{"compound": "SrAu4In", "space_group": "F-43m", "method": "r2SCAN", "interband ε2 (0.5 eV)": 18, "interband ε2 (0.75 eV)": 30, "interband ε2 (1 eV)": 51, "interband ε2 (1.25 eV)": 36, "interband ε2 (1.5 eV)": 28, "interband ε2 (2 eV)": 17}
{"compound": "AgAu2F8", "space_group": "P-1", "method": "r2SCAN+rVV10", "mean Bader basin volume (Ag) [Å³]": 15.2, "mean Bader basin volume (Au) [Å³]": 16.8, "mean Bader basin volume (F) [Å³]": 13.5}
{"compound": "K4La3PuO8", "space_group": "R-3m", "method": "r2SCAN+U", "volume [Å³/atom]": 18.3}
{"compound": "ordered VW1.5Mo1.5", "space_group": "Immm", "method": "r2SCAN", "interband ε2 (3 eV)": 22, "interband ε2 (5 eV)": 20}
{"compound": "Bi2ZnS4", "space_group": "C2/m", "method": "r2SCAN", "elastic constant (C44) [GPa]": 2.6, "elastic constant (C55) [GPa]": 19.2, "elastic constant (C66) [GPa]": 27.4, "elastic constant (C15) [GPa]": -3.2, "elastic constant (C25) [GPa]": 0.4, "elastic constant (C35) [GPa]": -0.3}
{"compound": "Ag(NH3)CN", "space_group": "Pbcm", "method": "r2SCAN+rVV10", "elastic constant (C11) [GPa]": 21.8, "elastic constant (C12) [GPa]": 13.9, "elastic constant (C13) [GPa]": 16.7, "elastic constant (C22) [GPa]": 62.9, "elastic constant (C23) [GPa]": 18.2, "elastic constant (C33) [GPa]": 33.1}
{"compound": "WRuP", "space_group": "Pnma", "method": "r2SCAN", "unscreened plasma energy of free electrons [eV]": 3.23, "least unscreened plasma energy over polarisations [eV]": 2.85, "sunlight absorbed by an opaque piece [%]": 45, "daylight through a 10 nm film [%]": 14, "width of hyperbolic range [eV]": 0.00, "mean interband ε2 from 800 to 2500 nm": 29}
{"compound": "Pd5Cu2Au4", "space_group": "C2/m", "method": "r2SCAN", "electrons per atom (filled shells, Pd 4d)": 9.4, "band centre from the Fermi level (filled shells, Pd 4d) [eV]": -2.24, "electrons per atom (filled shells, Cu 3d)": 9.8, "band centre from the Fermi level (filled shells, Cu 3d) [eV]": -1.99, "electrons per atom (filled shells, Au 5d)": 9.7, "band centre from the Fermi level (filled shells, Au 5d) [eV]": -4.19}
{"compound": "Pd6CuSb", "space_group": "P4/mmm", "method": "r2SCAN", "electrons per atom (filled shells, Sb 5p)": 3.0, "band centre from the Fermi level (filled shells, Sb 5p) [eV]": -4.86}
{"compound": "WMoPt3", "space_group": "C2/m", "method": "r2SCAN", "nearest neighbours (Mo–Pt) [Å]": 2.69, "nearest neighbours (Pt–Pt) [Å]": 2.70, "nearest neighbours (W–Pt) [Å]": 2.74}
{"compound": "Rb3Dy3HfS8", "space_group": "R-3m", "method": "HSE06", "remark": "4f levels left out", "theoretical band gap [eV]": 2.84}
{"compound": "TaFeAs", "space_group": "Pnma", "method": "r2SCAN", "sizes of spin moments (with spin-orbit coupling, Fe) [μB]": 1.48}
{"compound": "CaTa6C3S6", "space_group": "C2/m", "method": "r2SCAN", "unscreened plasma energy of free electrons [eV]": 4.07, "least unscreened plasma energy over polarisations [eV]": 0.57, "lowest plasmon [eV]": 1.78, "width of clear window above plasmon [eV]": 0.00, "sunlight absorbed by an opaque piece [%]": 54, "daylight through a 10 nm film [%]": 58}
{"compound": "CrSnF5", "space_group": "Immm", "method": "r2SCAN+U", "electron mass (along a) [m_e]": 0.59, "electron mass (along b) [m_e]": 6.2, "electron mass (along c) [m_e]": 27}
{"compound": "HfNiSi3", "space_group": "Cmmm", "method": "r2SCAN", "electrons per atom (filled shells, Hf 5d)": 3.3, "band centre from the Fermi level (filled shells, Hf 5d) [eV]": -3.59, "electrons per atom (filled shells, Ni 3d)": 8.9, "band centre from the Fermi level (filled shells, Ni 3d) [eV]": -3.98, "electrons per atom (filled shells, Si 3p)": 2.9, "band centre from the Fermi level (filled shells, Si 3p) [eV]": -5.17}
{"compound": "Ba6Ag5Sn", "space_group": "Immm", "method": "r2SCAN", "interband ε2 (0.5 eV)": 33, "interband ε2 (0.75 eV)": 32, "interband ε2 (1 eV)": 27, "interband ε2 (1.25 eV)": 16, "interband ε2 (1.5 eV)": 11, "interband ε2 (2 eV)": 6.8}
{"compound": "RbAgS", "space_group": "Cmcm", "method": "r2SCAN+rVV10", "electron density of states mass [m_e]": 0.89, "effective density of conduction states at 300 K [per cm³]": 2.1e+19, "distance to the next conduction band [eV]": 0.21, "hole mass [m_e]": 1.2, "hole density of states mass [m_e]": 1.3, "effective density of valence states at 300 K [per cm³]": 3.8e+19}
{"compound": "YHf2P3", "space_group": "Immm", "method": "r2SCAN", "elastic constant (C11) [GPa]": 230, "elastic constant (C12) [GPa]": 36.6, "elastic constant (C13) [GPa]": 123, "elastic constant (C22) [GPa]": 308, "elastic constant (C23) [GPa]": 36.7, "elastic constant (C33) [GPa]": 231}
{"compound": "ScCoRh2B", "space_group": "P4/mmm", "method": "r2SCAN", "magnetisation [T]": 0.18, "spin polarisation at Fermi level [%]": -87}
{"compound": "Hf2Rh6C", "space_group": "Fm-3m", "method": "r2SCAN", "states at Fermi level with spin-orbit coupling [per eV per atom]": 0.69, "cohesive energy with spin-orbit coupling [eV/atom]": 6.45}
{"compound": "RbDy2CuSeS3", "space_group": "Cmcm", "method": "r2SCAN shifted to the HSE06 gap", "refractive index at 589 nm (along a)": 2.58, "refractive index at 589 nm (along b)": 2.50, "refractive index at 589 nm (along c)": 2.69}
{"compound": "C14H10O10", "space_group": "P-1", "method": "r2SCAN+rVV10", "nearest neighbours (H–O) [Å]": 0.97, "nearest neighbours (C–H) [Å]": 1.08, "nearest neighbours (C–O) [Å]": 1.22, "nearest neighbours (C–C) [Å]": 1.39}
{"compound": "Zr2CTe", "space_group": "R3m", "method": "r2SCAN", "absorption of a small sphere in water (400 to 700 nm) [μm²/μm³]": 13, "absorption of a small sphere in water (700 to 1350 nm) [μm²/μm³]": 5.7}
{"compound": "ruthenium oxide", "space_group": "Pbcn", "method": "r2SCAN", "bulk modulus [GPa]": 251, "experiment": "RuO2 (rutile, P42/mnm): bulk modulus = 270 GPa (isothermal)"}
{"compound": "WAl3", "space_group": "C2/m", "method": "r2SCAN", "interband ε2 (3 eV)": 23, "interband ε2 (5 eV)": 17}
{"compound": "Sc3CoRu2Sn3", "space_group": "P-62m", "method": "r2SCAN", "permittivity at 633 nm (ε1)": 7.1, "permittivity at 633 nm (ε2)": 18}
{"compound": "Li2Fe(AsO4)(CO3)", "space_group": "P21/m", "method": "HSE06", "theoretical least direct gap [eV]": 3.71}
{"compound": "HfZr5Rh6", "space_group": "C2/m", "method": "r2SCAN", "colour CIELAB (L*)": 77, "colour CIELAB (a*)": 0.00, "colour CIELAB (b*)": 7, "colour CIELAB (C*)": 7}
{"compound": "CoTeO4", "space_group": "P21/c", "method": "r2SCAN+U", "gap slope with pressure [meV/GPa]": 9.4, "theoretical gap slope with log volume [eV]": -1.45, "theoretical least direct gap slope with log volume [eV]": -1.72, "log moment slope with log volume": 0.05, "hydrostatic bulk modulus [GPa]": 155}
{"compound": "MoCoB3", "space_group": "Cmcm", "method": "r2SCAN", "unscreened plasma energy of free electrons [eV]": 4.39, "least unscreened plasma energy over polarisations [eV]": 3.37, "plasmonic quality −ε1/ε2 at 633 nm": 0.01, "sunlight absorbed by an opaque piece [%]": 38, "daylight through a 10 nm film [%]": 17, "width of hyperbolic range [eV]": 0.00}
{"compound": "ScTiCu4Al2", "space_group": "I41/amd", "method": "r2SCAN", "electrons per atom (filled shells, Al 3p)": 2.9, "band centre from the Fermi level (filled shells, Al 3p) [eV]": -3.32}
{"compound": "Y6CuSe3S2", "space_group": "C2/m", "method": "r2SCAN", "absorption of a small sphere in water (400 to 700 nm) [μm²/μm³]": 29, "absorption of a small sphere in water (700 to 1350 nm) [μm²/μm³]": 9.5}